{"compound": "orthorhombic AlB2N3", "space_group": "Imm2, no. 44", "system": "under +2.25% shear between [010] and [001]", "method": "MACE-MPA-0 (machine-learned potential)", "E_strained − E_unstrained [meV/atom]": 2.675, "shear component of the stress tensor [GPa]": 5.207}
{"compound": "monoclinic Ga6PAs5", "space_group": "Cm, no. 8", "system": "biaxially strained by -2.25% in the (001) plane", "method": "MACE-MPA-0+D3(BJ) (machine-learned potential)", "E_strained − E_unstrained [meV/atom]": 11.99, "mean in-plane stress σ_∥ (positive = tensile) [GPa]": -3.913}
{"compound": "trigonal Co3Cu2", "space_group": "P3m1, no. 156", "system": "biaxially strained by +1% in the (0001) plane", "method": "PET-OMat-S (machine-learned potential)", "E_strained − E_unstrained [meV/atom]": 2.417, "mean in-plane stress σ_∥ (positive = tensile) [GPa]": 3.357}
{"compound": "trigonal ordered Mg0.5Zn0.5S0.5Se0.5", "space_group": "P3m1, no. 156", "system": "biaxially strained by +1.5% in the (0001) plane", "method": "PET-OMAD-S (machine-learned potential)", "E_strained − E_unstrained [meV/atom]": 3.167, "mean in-plane stress σ_∥ (positive = tensile) [GPa]": 1.467}
{"compound": "molybdenum diselenide", "system": "sheet, +1% in-plane uniaxial strain perpendicular to the shortest lattice vector", "method": "GGA-PBEsol", "E_strained − E_unstrained [meV/atom]": 0.944, "2D uniaxial stress σ (positive in tension) [N/m]": 1.103}
{"compound": "orthorhombic Fe3Co4Pt", "space_group": "Cmmm, no. 65", "system": "+1.2% uniaxial strain parallel to [001]", "method": "MACE-MPA-0 (machine-learned potential)", "E_strained − E_unstrained [meV/atom]": 0.632, "uniaxial stress (tension positive) [GPa]": 1.445}
{"compound": "ceria (CeO2)", "space_group": "Fm-3m, no. 225", "system": "biaxially strained by -0.5% in the (001) plane", "method": "PBE+D3", "E_strained − E_unstrained [meV/atom]": 0.908, "mean in-plane stress σ_∥ (positive = tensile) [GPa]": -1.945}
{"compound": "MgZnO2", "space_group": "R-3m", "system": "+2% uniaxial strain along [1-100], other dimensions held", "method": "GGA-PBEsol", "E_strained − E_unstrained [meV/atom]": 3.334, "uniaxial stress (tension positive) [GPa]": 5.914}
{"compound": "orthorhombic Fe3CoPt3Ni5", "space_group": "Pmm2, no. 25", "system": "biaxially strained by -0.75% in the (001) plane", "method": "SevenNet-l3i5 (machine-learned potential)", "E_strained − E_unstrained [meV/atom]": 1.003, "mean in-plane stress σ_∥ (positive = tensile) [GPa]": -1.745}
{"compound": "perovskite SrBiO3", "system": "biaxially strained by +4.5% in the (001) plane", "method": "GGA-PBEsol", "E_strained − E_unstrained [meV/atom]": 41.08, "mean in-plane stress σ_∥ (positive = tensile) [GPa]": 9.213}
{"compound": "boron nitride", "system": "sheet, +2.25% equibiaxial in-plane strain", "method": "GGA-PBEsol", "E_strained − E_unstrained [meV/atom]": 28.82, "mean in-plane 2D stress (positive = tensile) [N/m]": 7.275}
{"compound": "monoclinic ordered CuInS1.5Se0.5", "space_group": "C2, no. 5", "system": "+1% uniaxial strain parallel to [010]", "method": "GGA-PBEsol", "E_strained − E_unstrained [meV/atom]": 0.288, "uniaxial stress (tension positive) [GPa]": 0.427}
{"compound": "rhombohedral HgPbO3", "space_group": "R32, no. 155", "system": "biaxially strained by +2% in the (0001) plane, cell otherwise fixed", "method": "GGA-PBE", "E_strained − E_unstrained [meV/atom]": 9.235, "mean in-plane stress σ_∥ (positive = tensile) [GPa]": 4.980}
{"compound": "zinc-blende cadmium sulfide", "space_group": "F-43m, no. 216", "system": "+2% uniaxial deformation along [001], cell otherwise fixed", "method": "r2SCAN meta-GGA", "E_strained − E_unstrained [meV/atom]": 1.878, "uniaxial stress (tension positive) [GPa]": 1.450}
{"compound": "trigonal Na3ClI2", "space_group": "P-3m1, no. 164", "system": "biaxially strained by -1.5% in the (0001) plane", "method": "SevenNet-0 (machine-learned potential)", "E_strained − E_unstrained [meV/atom]": 1.316, "mean in-plane stress σ_∥ (positive = tensile) [GPa]": -0.468}
{"compound": "rhombohedral ScCdInO4", "space_group": "R3m, no. 160", "system": "biaxially strained by +2.4% in the (0001) plane, cell otherwise fixed", "method": "SevenNet-l3i5+D3(BJ) (machine-learned potential)", "E_strained − E_unstrained [meV/atom]": 15.38, "mean in-plane stress σ_∥ (positive = tensile) [GPa]": 6.966}
{"compound": "monoclinic Y2GeSiO7", "space_group": "C2/m, no. 12", "system": "-1% uniaxial strain parallel to [100]", "method": "PET-OMAD-S (machine-learned potential)", "E_strained − E_unstrained [meV/atom]": 0.436, "uniaxial stress (tension positive) [GPa]": -1.045}
{"compound": "alpha-tin", "system": "biaxially strained by +0.5% in the (111) plane", "method": "GFN1-xTB (tight binding)", "E_strained − E_unstrained [meV/atom]": 0.611, "mean in-plane stress σ_∥ (positive = tensile) [GPa]": 0.512}
{"compound": "trigonal ordered In0.5Al0.5As", "space_group": "P3m1, no. 156", "system": "+2.4% uniaxial strain parallel to [0001]", "method": "GGA-PBEsol", "E_strained − E_unstrained [meV/atom]": 5.095, "uniaxial stress (tension positive) [GPa]": 2.680}
{"compound": "hexagonal ZrCuPb", "space_group": "P6_3/mmc, no. 194", "system": "biaxially strained by -1.2% in the (0001) plane", "method": "PET-OMAD-S (machine-learned potential)", "E_strained − E_unstrained [meV/atom]": 3.399, "mean in-plane stress σ_∥ (positive = tensile) [GPa]": -2.432}
{"compound": "trigonal ordered Si0.5Ge0.5", "space_group": "P-3m1, no. 164", "system": "biaxially strained by -2.4% in the (0001) plane", "method": "PET-OMat-S (machine-learned potential)", "E_strained − E_unstrained [meV/atom]": 14.44, "mean in-plane stress σ_∥ (positive = tensile) [GPa]": -4.628}
{"compound": "rhombohedral Co2Cu3", "space_group": "R-3m, no. 166", "system": "biaxially strained by -1.5% in the (0001) plane", "method": "EAM (force field)", "E_strained − E_unstrained [meV/atom]": 5.226, "mean in-plane stress σ_∥ (positive = tensile) [GPa]": -5.087}
{"compound": "Cu3AsS4", "space_group": "Pmn21", "system": "+1.6% biaxial strain in the (001) plane, other dimensions held", "method": "PBEsol+D3(BJ)", "E_strained − E_unstrained [meV/atom]": 5.578, "mean in-plane stress σ_∥ (positive = tensile) [GPa]": 3.077}
{"compound": "HfSe2", "system": "sheet, -0.8% biaxial strain in its plane", "method": "SevenNet-0+D3(BJ) (machine-learned potential)", "E_strained − E_unstrained [meV/atom]": 1.080, "mean in-plane 2D stress (positive = tensile) [N/m]": -0.545}